DFT results

amorphous InGaZnO4, Ga atom (neighbours O at 1.84, 1.84 and 1.94 Å; H at 1.54 Å; nearest metal Ga at 3.04 Å; 1.54 Å from the defect) at an O vacancy holding two H (charge 0; as two H on metals; the missing O was bonded to 2 In and 1 Ga; nearest metals In at 2.0 Å, Ga at 2.0 Å, In at 2.9 Å, Ga at 3.6 Å and Ga at 3.9 Å) by r2SCAN ΔSCF (remark: not checked against measurements; a learned potential made the glass; includes a lasting rearrangement of the glass) → core-level Ga 2p binding-energy shift (relative to its element's mean in the defect-free film) -0.29 eV